Compound, Space group, System, Functional, Remark, Result
clean W(110), -, "(cyclopentadienyl)tris(dimethylamido)hafnium adsorbed on a full inhibitor layer of octylphosphonic acid (bound by OctPO3H2 → PC8H18O3* + ½ H2; 5.4 per nm²), less one molecule per cell,, simulation cell cross-section 1.48 nm²", rev-vdW-DF2//r2SCAN+rVV10, not checked against measurements; the reference layer relaxed to a lower form, "adsorption energy of the intact molecule, negative when bound -0.62 eV"
CHCHCHCHC(CH)O(a) → CHCHCHCHC(C)O(a) + H(a) on the Ir(211) facet, -, -, optB88-vdW//rev-vdW-DF2, not checked against measurements, reaction energy with each species adsorbed separately -0.03 eV
the gas-phase reaction Hf(N(CH3)2)3Cp + SiH3NHSiH3 → Hf(N(SiH3)2)(N(CH3)2)3 + CpH, -, second reactant: a molecular model of an imide bridge; surface modeled: silicon nitride, ωB97X-D3(BJ), -, molar activation entropy from infinitely separated reactants along the singlet reaction path at 1 bar and 298 K -219.4 J/(mol K); ΔE_ZPE (singlet TS minus separated reactants) -4.9 kJ mol⁻¹
quartz (SiO₂), "P3₂21, #154", "defect pair of a substitutional B impurity at the Si site and a substitutional F impurity at the O site, charge 0, C1 symmetry, local vibrational mode: the 3rd highest of 5, in a phonon gap", PBEsol at r2SCAN's lattice, "its lab check passed, but had no case like this", harmonic frequency ω 916 1/cm
layer of C adatoms on the Al-terminated (001) surface of θ-phase CuAl₂, -, cell cross-section 1.46 nm^2, optB88-vdW//rev-vdW-DF2, not checked against measurements; the surface itself rearranges; at best metastable in rev-vdW-DF2, "E_form per adsorbate (mean, 12.3 nm⁻², reference states CH₄(g), H₂(g)) 2.12 eV"
Ni in place of one Si atom 4.2 Å below the Si-terminated TaSi2(10-12) surface, -, -, r2SCAN+rVV10 on rescaled rev-vdW-DF2 geometries, the same calculation in rev-vdW-DF2 missed its lab check on pure metals, "substitution energy E_sub (Ni from FM bulk Ni, Si to bulk Si) 1.15 eV"
Br⁻ + SeO₂Br dissociation channel of isolated SeO₂Br₂⁻, -, -, ωB97M-V//ωB97X-D3(BJ), not checked against measurements, D(0 K) 1.93 eV
amorphous-phase InGaZnO₄, -, "O atom (bonded to 1 In, 1 Ga and 1 Zn; 3.45 Å from the defect) at interstitial H (charge -1; as a hydroxyl; nearest metals Ga at 2.5 Å, Ga at 2.5 Å, Ga at 2.8 Å, Ga at 2.9 Å and In at 3.0 Å)", HSE06 on r2SCAN geometries, "such values missed their lab check; a learned potential made the glass; metals trap two of the electrons, and in HSE06 such forms are almost never as stable as charge +1; includes a lasting rearrangement of the glass", ¹⁷O quadrupole coupling C_Q (eQV_zz/h) 5.40 MHz
the reaction MoO(C2H5)Cl2* + H* → MoOCl2* + C2H6* on Mo(110), -, -, harmonic transition-state theory on r2SCAN+rVV10//rev-vdW-DF2, "the same calculation in rev-vdW-DF2 missed its lab check on barriers; the saddle is only one stage's, and another may be higher; DFT didn't follow the whole path", "log10 of the forward rate coefficient in s⁻¹ per surface site at 200 °C, for unit coverages of the reactants -3.2; log10 of the forward rate coefficient in s⁻¹ per surface site at 300 °C, for unit coverages of the reactants -0.4; log10 of the forward rate coefficient in s⁻¹ per surface site at 400 °C, for unit coverages of the reactants 1.6; lg(k_rev/s⁻¹) at 300 °C, site-normalised, unit coverages 4.5"
Si, -, "He in an interstitial position, in the energetically most favorable arrangement on its migration route", GGA-PBEsol, the same calculation in r2SCAN missed its lab check, "principal value of the isotropic elastic dipole tensor, P, for q = 0 (positive = expansive) 2.3 eV"
clean Si(001)-(2×1) under −1.5% biaxial strain, -, "reaction Sb (second layer) + Si (top layer) → Sb (top layer) + Si (second layer) (direct exchange between the top two layers; the two bonded atoms swap places directly, with no adatom or vacancy to help), periodic surface cell, 2.29 nm²", r2SCAN+rVV10, not checked against measurements, energy of reaction -1.31 eV
m-HfO₂, -, "Cu in an interstitial position, in the energetically most favorable arrangement on its migration route", r²SCAN, not checked against measurements, "charge-state +1 relaxation volume, Fermi level pinned to the valence band edge 5.9 Å^3; relaxation volume in charge state +1 with the Fermi level at the conduction band minimum 6.7 Å^3"
4H-SiC(0001) surface functionalized with one OH at each top-layer Si site, -, "N atom (in C8H25HfN4; bonded to H, 2 C and Hf; donating 2 H bonds to O) of reacted Hf(NMe2)4 (turned into C8H25HfN4 (with H from the slab, on O)), surface coverage 1.02 nm⁻²", r2SCAN ΔSCF on r2SCAN+rVV10 geometries, not checked against measurements; an idealized termination; other products may be lower, N 1s BE shift from N attached to 2 C and one Hf in TDMAHf vapor 2.01 eV; initial-state contribution to the N 1s core-level shift relative to N bonded to 2 C and Hf in gas-phase Hf(NMe2)4 2.55 eV; core-hole screening contribution to the N 1s core-level shift with respect to N bound to 2 C and Hf in gas-phase TDMAH -0.54 eV
missing oxygen atom in amorphous In-Ga oxide with an In-to-Ga atomic ratio of 1:1, -, "180-atom model no. 1, E_F = E_CBM, chemical potential from ½O₂", r²SCAN, a learned potential made the glass; not checked against measurements, formation energy of the most favorable site in the 0 charge state 2.59 eV
NiAl, Pm-3m, "step along [1-10] on the (110) surface, unreconstructed, one layer high, from the vicinal (5 5 -1) surface with terraces 14.3 Å wide, second lowest-energy edge termination in PBEsol at midway chemical potentials, whose least coordinated atom is Ni with 7 neighbours, with 0.5 fewer Al atoms per period than the crystal and its terraces would have", RPBE on rescaled PBEsol geometries, the same calculation in r2SCAN+rVV10 missed its lab check, step-edge formation energy per repeat (Δμ at the centre of the window between the elemental limits) 697 meV; step formation energy β per unit length (chemical potentials halfway between the elemental limits) 169.0 meV/Å; nickel-rich step-edge formation energy per repeat (μ_Ni at its pure-element value) 375 meV; aluminum-rich step-edge formation energy per repeat (μ_Al at its pure-element value) 1019 meV
gaseous SO2Cl⁺, -, "singlet, cation of: chlorodioxosulfur", ωB97X-D3(BJ), -, Hirshfeld charge of the sulfur atom 0.76 e; q_Hirshfeld per O atom -0.05 e; Hirshfeld charge of the chlorine atom 0.35 e